Computed values

formula; space group; case; functional; remark; result
O vacancy in the vicinity of the a-In₃GaZn₂O₈/a-Al₂O₃ interface; -; 3.2 Å from interface 2 in a-Al₂O₃, coordinated by 3 Al, E_F at the a-In₃GaZn₂O₈ VBM, chemical potential referenced to O₂ molecules; r²SCAN; "one site in one model; not checked against measurements"; "defect formation energy in charge state +1 4.59 eV; defect formation energy in charge state 0 6.59 eV"
loss of one H atom from adsorbed CH₃CH₂CH₂CH₃ to the Rh(111) surface, leaving CH₃CH₂CH₂CH₂* and H*; -; -; rev-vdW-DF2; this method missed its lab check; "activation barrier relative to the adsorbed reactant 0.63 eV; transition-state energy relative to the gas-phase reactant 0.07 eV"
NbC(111) slab; Fm3̄m, #225; 15.5 Å slab with stepped termination, surface cell a = 6.34 Å, b = 6.34 Å, γ = 60°, one of its two surfaces, Nb site at depth 2.33 Å from the outermost atom; r²SCAN; -; "q_Bader 1.61 e; shortest Nb-C interatomic distance 2.162 Å"
reactant-complex minimum on the gas-phase potential energy surface for the protolysis IrF₆ + HN(CH₃)₂ → Ir(N(CH₃)₂)F₅ + HF; -; on the quartet potential energy surface; ωB97M-V//ωB97X-D3(BJ); "not checked against measurements; strong spin-orbit coupling is left out"; relative enthalpy ΔH at 298 K (isolated reactants taken as zero) -163.4 kJ mol⁻¹